{"compound": "gas-phase dissociation Cu(nacnac)(SMe2) → Cu(SMe2) + nacnac", "system": "nacnac: N,N'-dimethyl-2,4-pentanediiminato", "method": "B2GP-PLYP-D3(BJ)//ωB97X-D3(BJ)", "remark": "not checked against measurements; spin-contaminated", "bond dissociation energy (BDE) at 0 K [eV]": 4.34}